Computed values

Within AM05, the (100) surface plane of FePtCu [Imm2, #44] (d_slab = 6.7 Å) is found to have a vacuum work function of 4.25 eV.